Computed values

BC2O (Pmm2) by GGA-PBEsol → formation energy per atom -0.23 eV atom⁻¹
MgCdZn2O4 (Pm) by GGA-PBE (remark: without LO-TO splitting) → highest phonon wavenumber at q = 0 (without LO–TO splitting) 634 1/cm